According to GGA-PBEsol, Co2MnGa (space group P4/mmm) (started as P4/mmm (form 2)) has a density of states N(E) averaged over approximately E<sub>F</sub> ± 0.2 eV of 0.554 states/eV per atom, a mean magnitude of the group velocity on the Fermi surface of 2.412 10⁵ m/s, a spin polarisation in the vicinity of the Fermi level of 59.59 %, an isotropic shear modulus μ (Hill approximation) of 97.47 GPa, an isotropic Young's modulus in the Voigt–Reuss–Hill (VRH) scheme of 253.9 GPa and an elastic stiffness constant C<sub>11</sub> of 368.3 GPa.
According to GGA-PBEsol, GaIn<sub>3</sub>N<sub>2</sub>Sb<sub>2</sub> (space group #6) (uniaxial strain ∥ [001]: +1.2%) has a strain energy of 0.838 meV/atom and an axial stress under uniaxial loading (tensile positive) of 0.995 GPa.